* GeTaTi (Pmmn): BEEF-vdW (remark: doubtful: it includes the strain energy of another functional's geometry) formation energy -0.38 eV atom⁻¹